Calculated properties

Crystal & Symmetry & Case & Theory & Remark & Result \\
\hline
Si-site In near the a-SiO$_{2}$/a-InGaZnO$_{4}$ interface & - & 0.3 Å from interface 2 in a-SiO$_{2}$, coordinated by 4 O & HSE & one site in one model; involves a charge at which the stack's own anions bond to each other; this method missed its lab check & +1/0 trap level above the valence band edge of amorphous InGaZnO$_{4}$ 0.45 eV; energy from the +1/0 transition level up to the amorphous InGaZnO$_{4}$ CBM 2.18 eV; +1/0 trap level above the valence band edge of amorphous SiO$_{2}$ 1.59 eV; energy from the +1/0 transition level up to the amorphous SiO$_{2}$ CBM 5.88 eV \\
scission of surface-bound IrH(PF$_{3}$)$_{4}$ into surface-bound IrH(PF$_{3}$)$_{3}$ and PF$_{3}$ on Ir(111) predosed with O to 5.0 atoms/nm² & - & A = 1.61 nm² & harmonic transition-state theory on RPBE//rev-vdW-DF2 & any barrier to entering the layer is left out; the saddle is mainly another motion than the bond's breaking; may be too fast, as any rise to the separated fragments isn't counted & log10 of the reactive sticking coefficient at 300 °C, neglecting site blocking by the layer -28.6 \\
tetragonal ZrSiO$_{4}$ & I4$_{1}$/amd & yttrium–vacancy complex ($\mathrm{Y_{Zr}}$–$\mathrm{Va_{O}}$), charge -1, atom: Si with 3 O at 1.67 to 1.69 Å, 1.4 Å from the defect & HSE06 ΔSCF on r2SCAN geometries & such values missed their lab check; the frozen core may make Si's shifts 10 to 20% too large & binding-energy shift of the Si 2p photoemission peak from its position in the defect-free material -1.48 eV \\
ZnSe:P (F-43m, [P] = 1.4×10²¹ cm⁻³, 6.25% of the Se sublattice) & - & neutral dopants in a periodic supercell, undoped r2SCAN lattice parameters, without SOC & LAK on r2SCAN geometries & the same calculation in HSE06 missed its lab check; the mass is rough, as the band is strongly mixed & m*$_{h}$,opt 0.732 m_0; Drude plasma frequency 1.61 eV \\